Q: What does PET-OMat-S (machine-learned potential) give for lanthanum tin telluride (La2Sn2Te) [#166]?
A: The lowest zone-centre optic mode frequency (negative when imaginary) is 70.04 1/cm.

Q: What does r²SCAN give for Na2GeBr2Cl2 [#65] (+3% uniaxial strain along [010])?
A: The lowest zone-centre optic mode frequency (negative when imaginary) is -36.39 1/cm, the average ε∞ is 3.426 and the direction-averaged n(0) is 1.851.

Task: estimate the PET-OMAD-S (machine-learned potential) result for CdSiP2 [I-42d] (+1.5% uniaxial strain along [100], other dimensions held).
Answer: lowest zone-centre optic mode frequency (negative when imaginary) 64.12 1/cm

Task: estimate the PBEsol result for NbWSiC3 [#156] (+1.6% biaxial strain in the (10-10) plane, other dimensions held).
Answer: lowest zone-centre optic mode frequency (negative when imaginary) 83.95 1/cm

Task: estimate the HISS result for the Ti-Au compound Ti2Au [#139].
Answer: lowest zone-centre optic mode frequency (negative when imaginary) 119.8 1/cm

Q: What does PET-OMat-S (machine-learned potential) give for Be2PbSiP4 [#82]?
A: The lowest zone-centre optic mode frequency (negative when imaginary) is 107.8 1/cm.

Task: estimate the PBEsol result for zinc-blende beryllium monosulfide (+2% uniaxial strain along [001], other dimensions held).
Answer: lowest zone-centre optic mode frequency (negative when imaginary) 561.3 1/cm

Q: What does PET-OMat-S (machine-learned potential) give for the Cu-Sn compound Cu2Sn [#225]?
A: The lowest zone-centre optic mode frequency (negative when imaginary) is 112.0 1/cm.

Q: What does PBEsol give for the Ti-Au-Pd compound Ti6AuPd [#200]?
A: The lowest zone-centre optic mode frequency (negative when imaginary) is 121.5 1/cm, the EPC constant λ is 0.389 and the electron mean free path λ (300 K) is 3.059 nm.

Task: estimate the r²SCAN result for iron platinum boride (FePt3B2) [#42].
Answer: lowest zone-centre optic mode frequency (negative when imaginary) -117.2 1/cm

Q: What does HSE06 give for D03 Fe3Ge (+3% biaxial strain in the (110) plane) (remark: doubtful: the cells may be in different spin or electronic states, so their differences needn't come from the stated change)?
A: The lowest zone-centre optic mode frequency (negative when imaginary) is 152.5 1/cm.

Task: estimate the HSE06 result for the V-Pt compound V5Pt [#65].
Answer: lowest zone-centre optic mode frequency (negative when imaginary) 142.5 1/cm